Simulation summary

[PET-OMat-S (machine-learned potential)] Co2 Ni5 W5 (space group No. 12): shear modulus (Hill average) = 91.25 GPa, Young's modulus (Hill average) = 243.3 GPa, Poisson's ratio (Hill average) = 0.333, longitudinal speed of sound in a polycrystal = 5.054 km/s, transverse speed of sound in a polycrystal = 2.530 km/s, elastic Debye temperature = 360.1 K
[PBEsol+D3(BJ)] ordered Mg0.5Cd0.5Se (space group No. 115): shear modulus (Hill average) = 13.66 GPa, Young's modulus (Hill average) = 37.75 GPa, elastic constant C11 = 77.10 GPa, elastic constant C12 = 36.28 GPa, elastic constant C13 = 47.88 GPa
[PET-OMat-S (machine-learned potential)] ordered Hf0.75Zr0.25Fe2 (space group No. 160): shear modulus (Hill average) = 65.24 GPa, Young's modulus (Hill average) = 164.3 GPa, elastic constant C11 = 205.6 GPa, elastic constant C12 = 70.44 GPa, elastic constant C13 = 65.29 GPa, elastic constant C33 = 209.3 GPa
[rev-vdW-DF2] RhSeBr (space group P3m1): shear modulus (Hill average) = 18.29 GPa, Young's modulus (Hill average) = 46.86 GPa, elastic constant C11 = 106.5 GPa, elastic constant C12 = 33.29 GPa, elastic constant C13 = 20.27 GPa